First-principles data

We ran HSE on a Ni interstitial (Ni_i) in α-alumina (R-3c) (charge +3, spin 1/2, about Ci symmetry, nucleus: Al with 6 O at 1.80 to 1.98 Å and 1 Ni at 2.28 Å, 2.28 Å from the atom with the most spin, mean of 2 alike) (remark: the isotropic part lacks core polarization) and found that its principal ²⁷Al hyperfine coupling of smallest magnitude is -1.81 MHz, its intermediate-magnitude principal value of the ²⁷Al hyperfine tensor is -4.90 MHz and its largest-magnitude principal component of A(²⁷Al) is -5.56 MHz. We ran HSE on a substitutional Y impurity at the Al site adjacent to a substitutional O impurity at the N site (Y_Al–O_N) in aluminum nitride (charge 0, spin 1/2, about C1 symmetry, nucleus: Al with 4 N at 1.87 to 1.90 Å, 3.09 Å from the atom with the most spin) (remark: this charge is never the stable one; the isotropic part lacks core polarization) and found that its principal ²⁷Al hyperfine coupling of smallest magnitude is 28.9 MHz, its intermediate-magnitude principal value of the ²⁷Al hyperfine tensor is 29.3 MHz and its largest-magnitude principal component of A(²⁷Al) is 33.3 MHz.